DFT results

Calculations on Pb substituting for Nb in C15 NbCr2 in Fd-3m (1 in 8) with rev-vdW-DF2 (remark: doubtful: it includes the strain energy of another functional's geometry) yield a substitution energy of 1.96 eV. With DFT (LDA), we obtain for the SnLaSe(100) surface in P4/nmm, #129 (12.5 Å film) a density of states within about 0.2 eV of the Fermi level of 0.575 states/eV per atom. Calculations on a Ga atom occupying a Cu lattice site (Ga(Cu)) in stannite-type copper zinc germanium sulfide (1 in 10) with DFT (r2SCAN) yield a lattice constant a of 5.342 Å, a lattice constant c of 10.67 Å, a mean distance from the doped site to its 4 nearest neighbours of 2.296 Å and a change in volume per atom of 2.760 %. With DFT-PBEsol, we obtain for WMo2Nb2Ta in C2/m, #12 a volume of 16.3 Å³/atom. Calculations on a (100) film of WAgCu (about 11 Å thick, with Au for the outermost Ag) with hybrid DFT (HSE06) yield a density of states within about 0.2 eV of the Fermi level of 0.430 states/eV per atom. With DFT (LDA), we obtain for the ordered Ni2Ge0.5Si0.5(100) surface in Pmn2_1, #31 (3.7 Å film) a density of states within about 0.2 eV of the Fermi level of 0.977 states/eV per atom. Calculations on GaSr3O in Pm-3m, #221 with DFT (r2SCAN) yield a lattice constant a of 5.121 Å. Calculations on a S atom occupying a Te lattice site (S(Te)) (3-fold site) in Fe3Te4 in R-3, #148 (1 in 16) with DFT-PBEsol yield a substitution energy of -0.58 eV.